We ran r²SCAN on Pd5ScH2 [Cmmm] and found that its line resistivity at 8 nm linewidth and 300 K (square cross-section, r2SCAN) is 38.4 μΩ-cm.
We ran r²SCAN on YbPdH3 [Pm-3m] and found that its line resistivity at 8 nm linewidth and 300 K (square cross-section, r2SCAN) is 13.4 μΩ-cm.
When Li2PtAg2 [R-3m] is calculated with r²SCAN, the line resistivity at 8 nm linewidth and 300 K (square cross-section, r2SCAN) is 7.3 μΩ-cm.
We ran r²SCAN on NbThGe [P4/nmm] and found that its line resistivity at 8 nm linewidth and 300 K (square cross-section, r2SCAN) is 29.4 μΩ-cm.